Calculated properties

Compound  Space group  Case  Method  Remark  Result
YHfPt4Si2  No. 187  -  DFT-LDA  -  D(E) averaged from about 0.2 eV below to about 0.2 eV above EF 0.175 states/eV per atom
LaNiSiN  No. 129  -  MS-PBEl  -  D(E) averaged from about 0.2 eV below to about 0.2 eV above EF 0.478 states/eV per atom
FeB-type HfSi  Pnma  +1.5% biaxial strain in the (100) plane  TASK  -  D(E) averaged from about 0.2 eV below to about 0.2 eV above EF 0.188 states/eV per atom
CaAg2  No. 74  biaxial ε∥ = +1.5%, (010) plane  BEEF-vdW  -  D(E) averaged from about 0.2 eV below to about 0.2 eV above EF 0.380 states/eV per atom; E_strained − E_unstrained 3.088 meV atom⁻¹; average of the two in-plane principal stresses (tension taken as positive) 1.357 GPa
B11 TiAg  -  -  optB88-vdW  doubtful  D(E) averaged from about 0.2 eV below to about 0.2 eV above EF 0.576 states/eV per atom; mean Fermi velocity ⟨vF⟩ 2.521 10⁵ m/s
ZrCr2SiC4  P3m1  on the lattice of TiCr2SiC4  AM05  doubtful: the average over energy may be far from the value at the Fermi level itself, and can even change the other way  D(E) averaged from about 0.2 eV below to about 0.2 eV above EF 0.504 states/eV per atom
NbCd3  No. 221  -  WC  -  D(E) averaged from about 0.2 eV below to about 0.2 eV above EF 0.442 states/eV per atom; mean Fermi velocity ⟨vF⟩ 4.615 10⁵ m/s
Al4NAs3  No. 38  biaxial ε∥ = +2%, (010) plane  DFT (PBEsol)  doubtful: the average over energy may be far from the value at the Fermi level itself, and can even change the other way  D(E) averaged from about 0.2 eV below to about 0.2 eV above EF 0.139 states/eV per atom